Calculated properties

Calculations on the (11-20) surface of YAlCO in P63mc (6.9 Å film) with HSE06 yield a calculated smallest valence-to-conduction band gap at the same k-point of 2.303 eV.
Calculations on a substitutional mercury impurity at the indium site (site 2 of 2) in In3Mg12Pt in P4/mmm (1 in every 6 substituted) with rMS-RPBEl (remark: doubtful: it includes the strain energy of another functional's geometry) yield a substitutional energy of -0.38 eV.
Calculations on a neutral native bromine interstitial in Br2Li5N in Immm (40-atom supercell, referenced to the pure elements) with r2SCAN yield a formation enthalpy of 0.20 eV.
Calculations on the (110) AsCu3Te4 surface in Pmn21 (10.9-Å-thick slab) with HSE06 yield a calculated band gap of 0.00 eV.
Calculations on Pt3Ru4 in I4/mmm with r2SCAN yield an a-axis length of 2.708 angstrom, a cell parameter along the c axis of 27.23 angstrom, a calculated density of 16.45 g/cm^3, a ⟨d_NN⟩ of 2.640 angstrom and a minimum atomic pair distance r_min of 2.588 angstrom.
Calculations on the (110) AlMnPt2 surface in P4/mmm (12.1-Å-thick slab) with LDA (remark: not the ground state) yield a density of states N(E) averaged over approximately E_F ± 0.2 eV of 0.497 states/eV per atom, a spin polarization near the Fermi level of -28.38 % and a largest on-site spin moment of 4.147 μB.
With PBEsol, we obtain for a neutral phosphorus monovacancy in AsIn4N2P in P-42m (32-atom supercell, referenced to the pure elements) a formation enthalpy of 0.31 eV.
Calculations on a 2D form of CuC4N2H4Cl2 in C2/m (2-layer stack) with HSE06+D3 yield a magnetization M of 0.08 μ_B/atom.
With HISS, we obtain for the (110) AgIn2SbTe2 surface in Cmc21 (13.7-Å-thick slab) a calculated smallest valence-to-conduction band gap at the same k-point of 1.167 eV.
With LDA, we obtain for the (001) CrF6Na surface in Fm-3m (4.1-Å-thick slab) a largest on-site spin moment of 0.924 μB.
Calculations on a neutral Ar interstitial in AgSn2TeSe3 in R-3m (28-atom cell, from the pure elements) with OFR2 (remark: doubtful: it includes the strain energy of another functional's geometry) yield a formation enthalpy of 0.55 eV.
Calculations on MoSi2Ta2 in P4/mbm with PBEsol yield a density of states N(E) averaged over approximately E_F ± 0.4 eV of 0.590 states/eV per atom.
Calculations on a neutral native tin interstitial in AlMgSn2Sr in I-4m2 (45-atom supercell, referenced to the pure elements) with PBEsol yield a formation enthalpy of 1.53 eV.
Calculations on a neutral Ag vacancy (site 3 of 3) in NiAg3In6 in P3m1 (30-atom cell, from the pure elements) with r2SCAN (remark: doubtful) yield a formation enthalpy of -0.22 eV.
With HSE06, we obtain for NiSiSnSr in Pm a volume per atom of 21.2 A^3/atom.
With r2SCAN, we obtain for the (110) Mg5Ni surface in P4/mmm (4.4-Å-thick slab) a WF of 3.50 eV.
Calculations on NbCo2B2 in Cmc21 with r2SCAN yield an a-axis length of 3.201 angstrom, a lattice parameter b of 9.509 angstrom, a cell parameter along the c axis of 6.308 angstrom, a calculated density of 8.038 g/cm^3, a ⟨d_NN⟩ of 2.046 angstrom and a minimum atomic pair distance r_min of 1.841 angstrom.
With PBEsol, we obtain for a substitutional lead impurity at the aluminum site in beta-AlCo (1 in every 16 substituted) a density of states N(E) averaged over approximately E_F ± 0.4 eV of 0.588 states/eV per atom.
Calculations on Br2Cl2Na2Zn in Cmmm with rMS-RPBEl yield a calculated band gap of 3.94 eV.
Calculations on a neutral Fe vacancy in Hf2Fe3Sn in P63/mmc (36-atom cell, from the pure elements) with mBEEF (remark: doubtful: it includes the strain energy of another functional's geometry) yield a formation enthalpy of 2.59 eV.
With PBEsol, we obtain for Cd4MgTe5 in R3m a volume per atom of 34.0 A^3/atom.
Calculations on the (110) AlIrSc2 surface in P4/mmm (9.3-Å-thick slab) with r2SCAN+rVV10 (remark: doubtful: it includes the strain energy of another functional's geometry) yield a surface energy of 1.71 J/m2.
With MACE-MPA-0 (machine-learned potential), we obtain for a substitutional cadmium impurity at the copper site in CuKS in Pnma (1 in every 8 substituted) a substitutional energy of 0.93 eV.
With PET-MAD-S 1.6 (machine-learned potential), we obtain for Al3Cu12Ti in Fmm2 a bulk modulus B of 139 GPa.